First-principles data

With HSE06, we obtain for Ta at the Sc position in In5PdSc [P4/mmm] (1 in 4) a density of states within about 0.4 eV of the Fermi level of 0.355 states/eV per atom.
Calculations on a neutral In self-interstitial in In2Sr8P [P-1] (33-atom cell) with PBEsol yield a density of states within about 0.4 eV of the Fermi level of 0.890 states/eV per atom.
Calculations on a neutral N-on-Si antisite in Ti4AuSiN2 [P-6m2] (32-atom cell) with r²SCAN yield a density of states within about 0.4 eV of the Fermi level of 0.446 states/eV per atom.
Calculations on Lu substituting for Pt in Ti3Pt [Pm-3n] (1 in 8) with PBEsol yield a density of states within about 0.4 eV of the Fermi level of 1.224 states/eV per atom.
Calculations on ZnY4Se3 [I4/mmm] with r²SCAN+D3(BJ) yield a density of states within about 0.4 eV of the Fermi level of 0.434 states/eV per atom.
With HSE06, we obtain for a neutral Fe-on-Mn antisite defect (14-fold site) in Fe4Mn8Y [I4/mmm] (26-atom cell) a density of states within about 0.4 eV of the Fermi level of 0.480 states/eV per atom, a spin polarisation near the Fermi level of -45.78 %, a net spin moment of the cell of 81.05 μB and a largest spin moment on one atom of 4.061 μB.
Calculations on Cd at the Pd position (next to 6 Al and 7 Pd) in Al3Pd5 [Pbam] (5% Cd) with r²SCAN yield a density of states within about 0.4 eV of the Fermi level of 0.332 states/eV per atom.
With optB86b-vdW, we obtain for a neutral Cu vacancy in TiAgCu4 [F-43m] (24-atom cell) a density of states within about 0.4 eV of the Fermi level of 0.630 states/eV per atom.
Calculations on B at the Si position (site 1 of 6) in SnSi6C4Ge3 [P1] (1 in 18) with GFN1-xTB (tight binding) yield a density of states within about 0.4 eV of the Fermi level of 0.104 states/eV per atom.
With vdW-DF3-opt1, we obtain for Zn at the Ni position (site 3 of 4) in Al2Ni9Mo [P4/mmm] (1 in 36) (remark: doubtful: the average over energy may be far from the value at the Fermi level itself, and can even change the other way) a density of states within about 0.4 eV of the Fermi level of 0.646 states/eV per atom.
With PBEsol, we obtain for Ta at the Ca position in Pd2CaSb [Pnma] (1 in 8) a density of states within about 0.4 eV of the Fermi level of 0.355 states/eV per atom.
Calculations on zirconium monosulfide [P4/nmm] with LDA (VWN) yield a density of states within about 0.4 eV of the Fermi level of 0.613 states/eV per atom.